Simulation summary

According to PBE+D3(BJ), a sheet of As (space group Cmce) (3 layers) has a work function Φ of 4.2 eV. When As (R-3m) is measured, the work function is 3.75 eV (photoelectric).

At the optB88-vdW level, W3Mo2(010) surface (space group Fmmm) (4.5 Å film) shows a work function Φ of 4.9 eV.

According to r²SCAN, L11 NiCu(10-10) surface (5.7 Å film) (remark: doubtful) has a work function Φ of 4.6 eV.

At the GGA-PBE level, the (11-20) surface of NbMoN2 (space group P-6m2) (7.4 Å film) shows a work function Φ of 4.1 eV.

At the DFT-LDA level, anti-NiAs-type niobium nitride(10-10) surface (5.1 Å film) shows a work function Φ of 3.8 eV. Experiment gives NbN (phase not stated) a work function of 3.92 eV.

At the GGA-PBEsol level, CoPtNi(11-20) surface (space group P3m1) (6.6 Å film) shows a work function Φ of 4.8 eV.

At the DFT-LDA level, CrB-type nickel monoboride(001) surface (5.9 Å film) shows a work function Φ of 5.4 eV.

According to GGA-PBE, the (010) surface of Ru2PtNi (space group C2/m) (8.1 Å film) has a work function Φ of 4.8 eV.

According to GGA-PBEsol, Ag2CuSn(100) surface (space group Pmn2_1) (9.2 Å film) has a work function Φ of 4.5 eV.

At the GGA-PBEsol level, a neutral S-on-Ta antisite in a sheet of TaS2 (36-atom cell) shows a work function Φ of 5.9 eV.

According to GGA-PBEsol, monoclinic tungsten diphosphide(100) surface (3.7 Å film) has a work function Φ of 4.7 eV.

At the GGA-PBEsol level, O3-type sodium chromium disulfide(11-20) surface (3.5 Å film) shows a work function Φ of 3.9 eV.

According to GGA-PBEsol, ilmenite-type nickel titanate(0001) surface (4.5 Å film) (remark: not the ground state) has a work function Φ of 2.2 eV.

According to optB88-vdW, the (001) surface of AuGa (space group Pnma) (9.7 Å film) has a work function Φ of 4.3 eV.

According to GGA-PBEsol, HfZr4N5(001) surface (space group I4/m) (6.8 Å film) has a work function Φ of 2.3 eV.

According to DFT-LDA, TaWMo(010) surface (space group Fmm2) (11.5 Å film) has a work function Φ of 4.5 eV.

According to GGA-PBE, vanadium aluminum carbide MAX phase(10-10) surface (5.0 Å film) has a work function Φ of 4.3 eV.

According to r²SCAN+rVV10, Ru5Ni(100) surface (space group Pmn2_1) (6.8 Å film) has a work function Φ of 4.6 eV.

At the GGA-PBEsol level, YSc2N3(001) surface (space group Immm) (4.9 Å film) shows a work function Φ of 3.5 eV.

At the GGA-PBE level, alpha-tantalum hemicarbide(10-10) surface (space group P-3m1) (13.4 Å film) shows a work function Φ of 3.1 eV.

According to GGA-PBE, Co3Cu2(001) surface (space group C2/m) (7.9 Å film) has a work function Φ of 4.1 eV.

At the r²SCAN level, the (11-20) surface of TaNbC2 (space group P-6m2) (7.6 Å film) shows a work function Φ of 3.8 eV.

According to GGA-PBE, the (010) surface of Li2CuO2 (space group Immm) (5.6 Å film) has a work function Φ of 3.4 eV.

At the GGA-PBE level, Ti2CN(10-10) surface (space group P-3m1) (10.4 Å film) shows a work function Φ of 3.0 eV.

At the r²SCAN+rVV10 level, the (11-20) surface of MoRuN2 (space group P63/mmc) (5.7 Å film) shows a work function Φ of 4.4 eV.

At the GGA-PBEsol level, the (001) surface of Pt3Au (space group C2/c) (4.6 Å film) shows a work function Φ of 5.8 eV.

According to GGA-PBE, Co2GaAl(110) surface (space group P4/mmm) (8.1 Å film) has a work function Φ of 4.8 eV.

According to optB88-vdW, Ag2Cd(010) surface (space group Immm) (8.3 Å film) has a work function Φ of 4.1 eV.

At the optB88-vdW level, a 2D slab of O1-cobalt dioxide (2 layers) shows a work function Φ of 8.1 eV.

At the GGA-PBE level, TiTaNbC3(110) surface (space group I4mm) (8.8 Å film) shows a work function Φ of 3.8 eV.

At the GGA-PBEsol level, TaWC(11-20) surface (space group P3m1) (7.7 Å film) shows a work function Φ of 4.0 eV.

At the GGA-PBE level, a 2D slab of TaWS4 shows a work function Φ of 5.8 eV.